Within r2SCAN+rVV10, tetragonal CuIn₂PS₂ in #119 is found to have a bulk modulus B of 74 GPa.
Sn3WO6 in R3 was studied in DFT-r2SCAN, where its net magnetization equals 0.00 μ_B/atom.
cubic Ba₃WO₆ (tribarium tungstate) in #225 was studied in a calculation of effective masses (r2SCAN on HSE06's structure, without spin-orbit coupling), where its splitting between the top two valence bands at the VBM equals 0.00 eV.
Within DFT-r2SCAN, Ca3GdTe4 in Pmmm is found to have a bulk modulus B of 45 GPa.
Within r2SCAN+U, the (110) surface of orthorhombic CaMnSnO₄ in #74 is found to have a surface energy of 0.97 J/m2.
The (101̄0) surface of beta-diniobium nitride was studied in DFT-r2SCAN, where its surface energy equals 2.85 J/m2.
NbVInC in P63mc was studied in DFT-r2SCAN, where its maximum local magnetic moment equals 0.41 μB, its spontaneous magnetization equals 0.00 T, its modulus of the electron spin polarization P(EF) equals 0.00 % and its energy of the lowest non-ferromagnetic order relative to the ferromagnetic state equals -5 meV per magnetic atom.
Within DFT-r2SCAN, Tc3Co in P63/mmc is found to have a mean atomic volume of 13.2 Å3/atom.